Q: What does DFT (r2SCAN) give for neutral Te_{Zn} in BeZnTe2 (No. 156) (pure-element reservoirs, 36-atom supercell)?
A: The energy of formation is 3.40 eV.

Task: estimate the DFT (LDA) result for Ta_{Nb} in NiNbP2 (No. 194) (1 in every 8 substituted).
Answer: substitution energy E_sub 0.19 eV

Q: What does HISS give for La3RuSn (No. 11)?
A: The density of states within about 0.2 eV of the Fermi energy is 0.583 states/eV per atom.

Task: estimate the DFT (r2SCAN) result for Y substituting for Ru in B2 TiRu (Pm-3m) (1 in 16).
Answer: substitution energy E_sub 4.57 eV